Hg5Se2Te3 in R3m, (11-20) surface, 6.9 Å film / DFT-PBE / CBM depth below vacuum: 4.44 eV
AgIn in P3m1, (11-20) surface, 6.5 Å film / optB88-vdW (remark: doubtful: it includes the strain energy of another functional's geometry) / surface energy per unit area: 0.57 J m-2
monoclinic HfZrTi$_{4}$N$_{6}$ in C2/m / DFT-PBEsol / average DOS within approximately ±0.4 eV of the Fermi level: 0.372 states/eV per atom
tetragonal Fe$_{3}$Co$_{4}$ in I4mm / EAM (force field) / bulk elastic modulus: 189 GPa
orthorhombic Ta$_{2}$NbCN$_{2}$(010) in Amm2, d$_{slab}$ = 9.2 Å / DFT-r2SCAN / work function Φ: 4.60 eV
orthorhombic ordered SnS$_{0.5}$Se$_{0.5}$ in Pmc2$_{1}$, nanosheet, 2-layer-thick film / HSE06@PBE / computed direct gap E$_{g}$,dir: 1.667 eV
trigonal LiBSe$_{2}$(11$\bar{2}$0) in P3m1, d$_{slab}$ = 3.5 Å / PET-MAD-S 1.6 (machine-learned potential) / surface energy per unit area: -0.18 J m-2
θ-Al2Cu in I4/mcm, (100) surface, 6.1 Å film / PBEsol+D3(BJ) (remark: doubtful) / average DOS within approximately ±0.2 eV of the Fermi level: 0.422 states/eV per atom
tetragonal Li$_{4}$Ti$_{2}$SiGeO$_{10}$ in P$\bar{4}$m2 / DFT-PBEsol / theoretical density: 3.406 g/cc / mean NN distance: 1.776 angstrom / cell parameter a: 6.517 angstrom / c: 4.410 angstrom / mean nearest-neighbour (NN) distance of germanium for a coordination number of 4: 1.752 angstrom / mean nearest-neighbour (NN) distance of silicon for a coordination number of 4: 1.643 angstrom
LiNbO3-type magnesium metasilicate(11$\bar{2}$0), d$_{slab}$ = 7.3 Å / DFT-PBEsol / CBM depth below vacuum: 3.16 eV
tetragonal aluminium thiophosphate (AlPS$_{4}$) in I$\bar{4}$, (100) facet, d$_{slab}$ = 11.1 Å / DFT-PBEsol / CBM depth below vacuum: 4.57 eV
rhombohedral ScIn$_{2}$GaO$_{6}$ in R3, neutral In vacancy (V$_\text{In}$) (site 2 of 2), 40-atom host supercell / PW91 / M$_{tot}$ per cell: 3 Bohr magnetons / max. atomic spin moment m$_{s}$: 0.449 Bohr magnetons
ReCoSi2 in P21, (001) surface, 4.7 Å film / DFT-PBEsol / surface energy per unit area: 2.79 J m-2
GeBiSbSe$_{4}$, nanosheet / LAK (remark: doubtful) / CBM depth below vacuum: 4.66 eV
rhombohedral Ru$_{2}$RhNiAl$_{4}$ in R$\bar{3}$m, neutral Ru antisite on the Rh site (Ru$_\text{Rh}$), 32-atom host supercell / WC (remark: doubtful: the average over energy may be far from the value at the Fermi level itself, and can even change the other way) / average DOS within approximately ±0.4 eV of the Fermi level: 0.251 states/eV per atom
wurtzite boron nitride(11$\bar{2}$0), d$_{slab}$ = 6.4 Å / revPBE / CBM depth below vacuum: 2.68 eV; vs measured: BN (cubic, F-43m): electron affinity -0.3 eV
trigonal WMo$_{2}$(11$\bar{2}$0) in P$\bar{3}$m1, d$_{slab}$ = 11.2 Å / DFT-PBE (remark: doubtful) / average DOS within approximately ±0.2 eV of the Fermi level: 0.740 states/eV per atom
gamma-Y2Si2O7 in P21/c, (010) surface, 10.8 Å film / DFT-PBEsol / ionisation energy: 6.53 eV
rhombohedral ordered Sn$_{0.25}$Si$_{0.25}$Ge$_{0.5}$ in R3m, neutral Ge vacancy (V$_\text{Ge}$) (next to 3 Si and 1 Sn), 28-atom host supercell / DFT-PBE / average DOS within approximately ±0.4 eV of the Fermi level: 0.250 states/eV per atom
palladium (Pd), (111) facet, d$_{slab}$ = 4.5 Å / DFT-PBEsol / surface energy per unit area: 1.70 J m-2; vs measured: Pd (fcc, Fm-3m): mean surface energy 2.1 J/m²
cesium scandium indium fluoride Cs2ScInF6 in Fm-3m, cubic / SevenNet-0 (machine-learned potential) / E$_{f}$: -3.06 eV atom⁻¹
tetragonal RuPt in P4/mmm, Pd substitutional on Pt (Pd$_\text{Pt}$), 6.25% Pd-doped, under -1.6% (001) epitaxial strain / DFT-PBEsol / cell parameter a: 2.656 angstrom
orthorhombic ZrNiSi$_{2}$(010) in Pmn2$_{1}$, d$_{slab}$ = 11.3 Å / PET-OMAD-S (machine-learned potential) / surface energy per unit area: 2.17 J m-2
ferroelectric LiTaO3 in R3c, (11-20) surface, 5.2 Å film / r2SCAN+D3(BJ)-ATM / CBM depth below vacuum: 2.15 eV